First-principles data

r²SCAN predicts that an In atom (bonded to 5 O; 3.72 Å from the defect) at interstitial H (charge -1; as H on metal; nearest metals In at 1.8 Å, In at 2.0 Å, Ga at 3.2 Å, Zn at 3.3 Å and Ga at 3.5 Å) in amorphous In-Ga-Zn-O (In:Ga:Zn = 3:1:1) (remark: such values missed their lab check, which had only other elements; a learned potential made the glass; usually not the lowest form at this charge) has a nuclear quadrupole interaction constant C_Q(¹¹⁵In) of -233 MHz and a quadrupolar asymmetry parameter η_Q of 0.10. TASK predicts that a Ga vacancy near the interface of SiO2 on the polar faces of GaN (1.2 Å into the GaN from interface 2, the N face, (000-1), of GaN against SiO2, at a site bonded to 4 N) (remark: one site in one model; the defect moves or rebonds away from this site; includes a wider rearrangement of the stack; not converged with the cell's size; the same calculation in HSE06 missed its lab check) has an effective Hubbard correlation energy U of the defect at charge 0 of 0.81 eV and an effective Hubbard correlation energy U of the defect at charge -1 of -0.83 eV. RPBE//rev-vdW-DF2 gives H transfer to the surface (SiHCl3* → SiCl3* + H*) on the Si-terminated (112) slab of tetragonal WSi2 with a preadsorbed Cl layer of 8.0 atoms nm⁻² (1.24 nm² surface supercell) (remark: the surface itself rearranges; counts from the reactant's rearranged layer; the top may be too high, as its layer is in a higher form than the reactant's; may include a further rebuilding of the surface) a TS energy vs. gas-phase reactant of 4.41 eV. DD-PBE0 on HSE06 geometries predicts that the Y_Hf-N_O complex in ordered Hf0.5Zr0.5O2 (Pc) (polar orthorhombic phase, Hf and Zr in alternate (001) planes, charge +3, spin 1/2, on the O site with 2 Hf and 1 Zr at a mean 2.11 Å, about C1 symmetry, nucleus: O with 2 Zr at 2.02 to 2.20 Å and 1 Hf at 2.13 Å, 3.25 Å from the atom with the most spin) has a ¹⁷O A_iso of -2.88 MHz, an A_dip(¹⁷O) (A∥ = A_iso + 2A_dip) of -1.66 MHz, a C_Q(¹⁷O) of 1.53 MHz and an integrated spin magnetization in the atom's Voronoi volume of 0.008 electrons. binary-encounter-Bethe (BEB) theory on G0W0 levels//ωB97X-D3(BJ) gives gaseous CF3CH2CHF2 (name: 1,1,1,3,3-pentafluoropropane) (remark: not checked against measurements) a σ_ion (total, electron impact, 200 eV) of 10.4 Å², a σ_ion (total, electron impact, 500 eV) of 6.82 Å² and a σ_ion (total, electron impact, 1000 eV) of 4.33 Å². r2SCAN molecular dynamics predicts that the recoil ejection of Mg from the surface of (100) surface of MgO, initially bare, where 0.7 O per nm² are each replaced by 2 Cl (surface-normal outward recoil, E_r = 12.66 eV, Mg with 4 Mg-O / 1 Mg-Cl bonds to the surface, 2.45 Å below the topmost atom, lateral cell 1.41 nm², 0 K, one trajectory) has a local magnetic moment in the atomic spheres of the Mg at 5.43 fs of 0.00 μB, a local magnetic moment in the atomic spheres of the Mg at 11.16 fs of 0.00 μB, a local magnetic moment in the atomic spheres of the Mg at 16.38 fs of 0.00 μB, a local magnetic moment in the atomic spheres of the Mg at 23.49 fs of 0.00 μB, a local magnetic moment in the atomic spheres of the Mg at 32.1 fs of 0.13 μB and a local magnetic moment in the atomic spheres of the Mg at 40.68 fs of 0.20 μB. PBEsol ΔSCF on r2SCAN+rVV10 geometries gives a C atom (bonded to N and 2 C; one of 2 alike) of intact adsorbed benzotriazole on ZrO2(-111) (monoclinic, clean surface) (coverage 0.75 × 10¹⁴ cm⁻²) (remark: not checked against measurements) a core-level C 1s binding-energy shift (relative to C bonded to N and 2 C in gaseous benzotriazole, a mean over 2 such atoms) of 0.21 eV. PBEsol ΔSCF on r2SCAN+rVV10 geometries predicts that a C atom (bonded to 3 H and N; one of 8 alike) of intact adsorbed Ti(NMe2)4 on Si(100)-(2×1), with one F on each dimer atom (coverage 0.85 per nm²) (remark: its lab check passed, but had no case like this; partly dissociated, with a bond stretched by over 18%; at best metastable, as a reacted form is lower) has a C 1s core ionization energy (relative to the vacuum level of the surface with no adsorbate, calibrated using one experimental peak) of 291.73 eV. LAK on r2SCAN geometries gives InAlP2 (space group P-4m2) in which Si replaces 3.12% of the In atoms (3.4×10²⁰ cm⁻³) (chemically ordered alloy, periodic neutral impurities, r2SCAN lattice of the undoped host, spin-orbit coupling neglected) (remark: not checked against measurements) a number of conduction-band electrons per donor of 1. HISS predicts that Cl on O's site in amorphous Ga-Zn oxide (Ga:Zn = 1:1) (at an O site originally bonded to Ga at 1.85 Å, Ga at 1.89 Å, Zn at 1.97 Å) (remark: a learned potential made the glass; not checked against measurements; one site in one model) has an incorporation energy of ½Cl2 into the O vacancy (initial charge 0, final charge +1, Fermi energy at the CBM, negative if exothermic) of -1.39 eV and an incorporation energy of ½Cl2 into the O vacancy (initial charge +2, final charge +1, Fermi energy at the CBM, negative if exothermic) of -2.18 eV. harmonic transition-state theory on RPBE//rev-vdW-DF2 gives the reaction SiH4* + F* → SiH3* + HF* on Si-terminated Mo3Si(110) precovered with 17.7 F per nm² (1.35 nm² surface supercell) (remark: the surface itself rearranges; it may split as it lands; the layer rearranges into a higher form than its reference, and a lower one may exist; only an estimate, as no saddle converged) a log₁₀(k_1/s⁻¹), forward step, per site with θ = 1 for each adsorbed reactant, T = 200 °C of -16.4, a log₁₀(k_1/s⁻¹), forward step, per site with θ = 1 for each adsorbed reactant, T = 300 °C of -11.4 and a log₁₀(k_1/s⁻¹), forward step, per site with θ = 1 for each adsorbed reactant, T = 400 °C of -7.9. RPBE on rescaled r2SCAN geometries predicts that P migration by the interstitial mechanism in TaN (P-6m2) (at rest P takes a site of N and pushes that atom out) (remark: not checked against measurements; the small cell strains the interstitial, raising its energy; the small cell strains the saddle, raising its energy; a lower path may have been missed) has a classical (001) in-plane migration barrier (no ZPE) of 3.63 eV and an E_m in the (001) plane (incl. r2SCAN ZPE) of 3.60 eV.